Within r2SCAN+rVV10, the band of the Hf-O stretch of OH bonded to Ge and Hf (mixed with the antisymmetric Hf-Cl stretch of Cl bonded to Hf; one mode per cell) at the reacting site after the step O-H* + HfCl4 → O-HfCl3* + HCl on germanium (100)-(2×1) surface with one OH group and one hydrogen atom per dimer and the groups lined up on one side of the row (lateral cell size 1.3 nm²) (remark: the product may have lower forms) is found to have a harmonic wavenumber of 373 cm^-1 and a harmonic vibrational frequency upon H-to-D isotopic substitution of 366 cm^-1. Within r2SCAN+rVV10, a gain peak (mostly the umbrella of CH3 bonded to Si) in the infrared difference spectrum (after less before, reacting groups only, field normal to the surface, 20 cm-1 line width) of the step O-H* + SiMe3(OMe) → O-SiMe2(OMe)* + CH4 on hydroxylated (101) face of α-cristobalite SiO2 with 4.9 OH nm⁻² present as single silanols (lateral cell size 1.6 nm²) (remark: such values missed their lab check in r2SCAN+rVV10; the product may have lower forms) is found to have a harmonic wavenumber of 1282 cm^-1. Within rev-vdW-DF2, the band of the twist of CH2 bonded to C and N (mixed with the rock of CH3 bonded to C; the lower in wavenumber of 2 such; one mode per cell) at the reacting site before the step O-SiH2(NEt2)* + H2O → O-SiH2(OH)* + HNEt2 (earlier: SiH2(NEt2)2 binds at O-H and loses NEt2 as HNEt2) on amorphous InGaZnO4 surface with 6.9 OH groups per nm² (lateral cell size 1.2 nm²) (remark: such values missed their lab check in r2SCAN+rVV10; one small patch, and a learned potential made the glass) is found to have a harmonic wavenumber of 1277 cm^-1. Within GGA-PBEsol, the band of the Si-Cl stretch of Cl bonded to Si (one mode per cell) at the reacting site after the step SiH3Cl(g) → SiH2Cl* + H* (at the two atoms of one dimer (bare Si and bare Ge)) on adsorbate-free Si(001)-(2x1) (lateral cell size 2.4 nm²) (remark: the product may have lower forms) is found to have a harmonic wavenumber of 510 cm^-1. The band of the In-C stretch of CH3 bonded to In (one mode per cell) at the reacting site after the step InMe3 → InMe2* + Me* on uncovered (110) face of molybdenum (lateral cell size 1.1 nm²) was studied in r2SCAN+rVV10 (remark: such values missed their lab check in r2SCAN+rVV10; the product may have lower forms), where its harmonic wavenumber equals 492 cm^-1 and its harmonic vibrational frequency upon H-to-D isotopic substitution equals 453 cm^-1. The band of the antisymmetric Hf-Cl stretch of Cl bonded to Hf (one mode per cell) at the reacting site after the step HfCl4 → HfCl3* + Cl* on uncovered (0001) face of cobalt (lateral cell size 0.8 nm²) was studied in r2SCAN+rVV10 (remark: such values missed their lab check in r2SCAN+rVV10; the product may have lower forms), where its harmonic wavenumber equals 351 cm^-1. Within r²SCAN, B on the Ga site next to Mn on the Ga site in wurtzite GaN (space group P6_3mc) (charge -1, C1 symmetry, local vibrational mode: the 5th highest of 7, in a phonon gap) (remark: its lab check passed, but had no case like this) is found to have a harmonic wavenumber of 466 cm^-1 and a harmonic LVM frequency for ¹⁰B instead of ¹¹B at the defect B site of 471 cm^-1. Within HSE06-D3(BJ), the band of the symmetric Si-C stretch of CH3 bonded to Si (mixed with the Si-C stretch of CH3 bonded to Mg and Si; one mode per cell) at the reacting site after the step SiMe3(NMe2) → SiMe3* + NMe2* on pristine MgO(100) (lateral cell size 1.4 nm²) (remark: such values missed their lab check in r2SCAN+rVV10; the product may have lower forms) is found to have a harmonic wavenumber of 643 cm^-1. Within HSE06 at r2SCAN's lattice, C on Al's site next to C on Al's site in α-Al2O3 (space group R-3c) (charge +4, Ci symmetry, local vibrational mode: the 3rd highest of 6, shared by the defect's C and C) (remark: its lab check passed, but had no case like this) is found to have a harmonic wavenumber of 1352 cm^-1. The band of the antisymmetric Ir-O stretch of O bonded to two Ir and Ru (one mode per cell) at the reacting site after the step RuCp2 → Ru(C5H5)* + C5H5* on Ir(111), with a quarter layer of O in fcc hollows (2×2) (1.0 nm² cell) was studied in GGA-PBEsol (remark: such values missed their lab check in r2SCAN+rVV10; the product may have lower forms), where its harmonic wavenumber equals 298 cm^-1. Within rev-vdW-DF2, the band of the antisymmetric deformation of CH3 bonded to N (the lower in wavenumber of 2 such; one mode per cell) at the reacting site after the step NMe2* → MeN=CH2* + H* (earlier: NMe2 is adsorbed alone) on uncovered (0001) face of ruthenium (lateral cell size 1.0 nm²) (remark: such values missed their lab check in r2SCAN+rVV10; the product may have lower forms) is found to have a harmonic wavenumber of 1382 cm^-1. Within RPBE at r2SCAN's lattice, N on the As site next to a missing Ga atom in zinc-blende GaAs (charge -1, C3v symmetry, local vibrational mode: the 2nd highest of 2) (remark: the ground state's spin is unsure; the cell may be too small) is found to have a vibrational wavenumber in the harmonic approximation using a cell with 64 sites and a single k point of 303 cm^-1.